Calculated properties

formula	case	functional	remark	result
amorphous In-Ga-Zn oxide (In:Ga:Zn = 1:4:1)	Ga atom (neighbours O at 1.83, 1.90, 1.94, 1.99 and 2.05 Å; nearest metal Ga at 2.89 Å; 2.41 Å from the defect) at interstitial H (charge +1; as a hydroxyl; nearest metals Ga at 2.4 Å, Ga at 2.4 Å, Ga at 2.8 Å, Zn at 3.0 Å and Ga at 3.1 Å)	HSE06 on r2SCAN geometries	such values missed their lab check; a learned potential made the glass	quadrupole coupling C_Q of ⁷¹Ga 22.3 MHz; field-gradient asymmetry η 0.61
amorphous indium-gallium oxide (1:5 In:Ga)	Ga atom (bonded to 4 O; 3.58 Å from the defect) at an O vacancy holding two H (charge 0; as two H on metals; the missing O was bonded to 1 In and 2 Ga; nearest metals Ga at 1.6 Å, Ga at 2.1 Å, In at 2.4 Å, Ga at 3.2 Å and Ga at 3.6 Å)	LAK on r2SCAN geometries	such values missed their lab check; a learned potential made the glass	quadrupole coupling C_Q of ⁷¹Ga 21.7 MHz
amorphous Ga2O3 (a-Ga2O3)	Ga atom (bonded to 4 O at 1.85 to 1.91 Å), defect-free, quenched sample 8	HSE06 on r2SCAN geometries	such values missed their lab check; a learned potential made the glass	quadrupole coupling C_Q of ⁷¹Ga 20.8 MHz
amorphous gallium-zinc oxide (1:1 Ga:Zn)	Ga atom (neighbours O at 1.86, 1.89, 1.91, 1.91 and 2.28 Å; nearest metal Zn at 2.99 Å; 2.0 Å from the defect) at an O vacancy (charge +2; the missing O was bonded to 2 Ga and 1 Zn; nearest metals Zn at 1.8 Å, Ga at 2.0 Å, Ga at 2.4 Å, Ga at 3.0 Å and Zn at 3.2 Å)	HSE06 on r2SCAN geometries	such values missed their lab check; a learned potential made the glass	quadrupole coupling C_Q of ⁷¹Ga -21.7 MHz; field-gradient asymmetry η 0.32
amorphous gallium-zinc oxide (5:1 Ga:Zn)	Ga atom (bonded to 4 O; 3.12 Å from the defect) at an O vacancy holding one H (charge +1; as H on metal; the missing O was bonded to 3 Ga; nearest metals Ga at 1.8 Å, Ga at 2.3 Å, Ga at 3.1 Å, Zn at 3.1 Å and Ga at 3.5 Å)	LAK on r2SCAN geometries	such values missed their lab check; a learned potential made the glass	quadrupole coupling C_Q of ⁷¹Ga 35.5 MHz
reduced-density amorphous InGaZnO4 (ρ = 5.53 g cm⁻³)	Ga atom (bonded to 5 O; 2.59 Å from the defect) at two interstitial H from a split H2 (charge 0; as one H on metal and a hydroxyl; the metals nearest to either H are Zn at 1.6 Å, Ga at 2.4 Å, Zn at 2.5 Å, Ga at 2.6 Å and Zn at 2.7 Å)	HSE06 on r2SCAN geometries	such values missed their lab check; a learned potential made the glass; the sign means little, as η is near 1	quadrupole coupling C_Q of ⁷¹Ga 16.3 MHz
amorphous gallium-zinc oxide (1:5 Ga:Zn)	Ga atom (bonded to 4 O at 1.83 to 1.89 Å), defect-free, quenched sample 7	r2SCAN	such values missed their lab check; a learned potential made the glass	quadrupole coupling C_Q of ⁷¹Ga -12.7 MHz; field-gradient asymmetry η 0.74
amorphous indium gallium zinc oxide with an atomic ratio of In:Ga:Zn = 1:1:2	Ga atom (bonded to 4 O at 1.83 to 1.91 Å) (the lower in coupling of 2 such), defect-free, quenched sample 8	r2SCAN	such values missed their lab check; a learned potential made the glass	quadrupole coupling C_Q of ⁷¹Ga -10.3 MHz; field-gradient asymmetry η 0.84
amorphous In-Ga oxide (In:Ga = 1:2)	Ga atom (bonded to 4 O; 3.13 Å from the defect) at an O vacancy (charge 0; the missing O was bonded to 3 Ga; nearest metals Ga at 1.6 Å, Ga at 1.7 Å, Ga at 2.3 Å, Ga at 2.9 Å and Ga at 3.1 Å)	HSE06 on r2SCAN geometries	such values missed their lab check; a learned potential made the glass	quadrupole coupling C_Q of ⁷¹Ga 20.7 MHz
amorphous indium gallium zinc oxide with an atomic ratio of In:Ga:Zn = 3:2:1	Ga atom (bonded to 4 O; 3.55 Å from the defect) at an O vacancy (charge 0; the missing O was bonded to 1 In, 2 Ga and 1 Zn; nearest metals In at 1.6 Å, Ga at 1.6 Å, Ga at 2.7 Å, Zn at 3.1 Å and Ga at 3.2 Å)	LAK on r2SCAN geometries	such values missed their lab check; a learned potential made the glass; the structure isn't a minimum in HSE06	quadrupole coupling C_Q of ⁷¹Ga 8.3 MHz
amorphous indium gallium zinc oxide with an atomic ratio of In:Ga:Zn = 2:3:1	Ga atom (bonded to 5 O; 3.79 Å from the defect) at an O vacancy holding two H (charge +2; as one H on metal and a hydroxyl; the missing O was bonded to 1 In and 2 Ga; nearest metals Ga at 1.8 Å, In at 2.2 Å, Ga at 2.5 Å, Ga at 3.4 Å and Ga at 3.8 Å)	LAK on r2SCAN geometries	such values missed their lab check; a learned potential made the glass	quadrupole coupling C_Q of ⁷¹Ga 17.6 MHz
amorphous indium gallium zinc oxide with an atomic ratio of In:Ga:Zn = 2:1:2	Ga atom (bonded to 4 O; 3.49 Å from the defect) at an O vacancy with one H 2.3 Å away (charge -1; as H on metal; the missing O was bonded to 2 In and 1 Zn; the metals nearest to the vacant site are In at 1.6 Å, In at 1.8 Å, Zn at 2.3 Å, Zn at 2.8 Å and Zn at 3.3 Å)	HSE06 on r2SCAN geometries	such values missed their lab check; a learned potential made the glass; metals trap two of the electrons, and in HSE06 such forms are almost never as stable as charge +1	quadrupole coupling C_Q of ⁷¹Ga 17.6 MHz
amorphous In-Ga-Zn oxide (In:Ga:Zn = 1:2:1)	Ga atom (with a share of the trapped electrons; neighbours O at 1.88, 1.89 and 1.92 Å; nearest metal Zn at 2.35 Å; 3.81 Å from the defect) at interstitial H (charge -1; as a hydroxyl; nearest metals Ga at 2.2 Å, Zn at 2.4 Å, Zn at 2.5 Å, Ga at 2.5 Å and Zn at 2.6 Å)	LAK on r2SCAN geometries	such values missed their lab check; a learned potential made the glass; metals trap two of the electrons, and in HSE06 such forms are almost never as stable as charge +1; includes a lasting rearrangement of the glass	quadrupole coupling C_Q of ⁷¹Ga -21.9 MHz; field-gradient asymmetry η 0.46
amorphous Ga-Zn oxide (Ga:Zn = 2:1)	Ga atom (bonded to 4 O; 3.28 Å from the defect) at an O vacancy holding one H (charge +1; as H on metal; the missing O was bonded to 2 Ga and 1 Zn; nearest metals Zn at 1.7 Å, Ga at 1.8 Å, Ga at 3.1 Å, Ga at 3.3 Å and Ga at 3.3 Å)	r2SCAN	such values missed their lab check; a learned potential made the glass	quadrupole coupling C_Q of ⁷¹Ga 19.3 MHz; field-gradient asymmetry η 0.71
amorphous Ga-Zn oxide (Ga:Zn = 1:2)	Ga atom (bonded to 4 O; 3.79 Å from the defect) at an O vacancy (charge 0; the missing O was bonded to 3 Ga; nearest metals Ga at 1.4 Å, Ga at 1.7 Å, Ga at 2.4 Å, Zn at 3.4 Å and Zn at 3.7 Å)	r2SCAN	such values missed their lab check; a learned potential made the glass; includes a lasting rearrangement of the glass	quadrupole coupling C_Q of ⁷¹Ga 25.1 MHz; field-gradient asymmetry η 0.71
amorphous indium gallium zinc oxide with an atomic ratio of In:Ga:Zn = 1:3:6	Ga atom (bonded to 4 O; 2.92 Å from the defect) at an O vacancy holding one H (charge -1; as H on metal; the missing O was bonded to 1 In, 1 Ga and 2 Zn; nearest metals Zn at 1.6 Å, Zn at 1.8 Å, Ga at 2.2 Å, In at 2.3 Å and Zn at 2.6 Å)	LAK on r2SCAN geometries	such values missed their lab check; a learned potential made the glass; it may ionize in a larger cell; metals trap two of the electrons, and in HSE06 such forms are almost never as stable as charge +1; the sign means little, as η is near 1	quadrupole coupling C_Q of ⁷¹Ga -13.6 MHz